Calculations on an ordered monolayer of the phosphonic acid C7H9O3P (R-PO(OH)2 → RPO3H* + H*, R = benzyl, H* on a surface anion) on clean alpha-Al2O3 (0001) (surface density 2.56 molecules per nm², 1 in each cell) with optB88-vdW on rev-vdW-DF2 geometries (remark: this kind of calculation missed its lab check; such changes were mostly too negative; protons moved, so the layer isn't quite the equation's product; includes a rearrangement of the surface) yield a WF shift vs. uncoated substrate (flat-band vacuum-level step) of -0.18 eV.
Calculations on gaseous CoBr3 (name: cobalt tribromide) with binary-encounter-Bethe (BEB) theory on G0W0 levels//ωB97X-D3(BJ) (remark: not checked against measurements) yield a peak value of the total electron ionisation cross-section Q_ion of 15.3 Å² and a peak position of the electron-impact ionization cross section of 68 eV.
Calculations on an O atom (bonded to 2 Ga and 1 Zn; 2.91 Å from the defect) at an O vacancy holding two H (charge +2; as one H on metal and a hydroxyl; the missing O was bonded to 1 Ga and 3 Zn; nearest metals Ga at 1.6 Å, Zn at 2.1 Å, Zn at 2.1 Å, Zn at 2.6 Å and In at 3.4 Å) in non-crystalline In–Ga–Zn oxide with [In]:[Ga]:[Zn] = 1:3:6 with LAK on r2SCAN geometries (remark: such values missed their lab check; a learned potential made the glass) yield a ¹⁷O NMR quadrupolar coupling parameter C_Q of 4.45 MHz.
With r2SCAN, we obtain for an O atom (bonded to 1 In and 2 Ga; 2.57 Å from the defect) at an O vacancy holding one H (charge -1; as H on metal; the missing O was bonded to 3 Ga; nearest metals Ga at 2.0 Å, Ga at 2.0 Å, Ga at 2.6 Å, In at 3.2 Å and Ga at 3.3 Å) in amorphous In-Ga-O with In:Ga = 1:2 (remark: such values missed their lab check; a learned potential made the glass; metals trap two of the electrons, and in HSE06 such forms are almost never as stable as charge +1) a ¹⁷O NMR quadrupolar coupling parameter C_Q of 5.41 MHz and an asymmetry parameter η of the electric field gradient tensor of 0.70.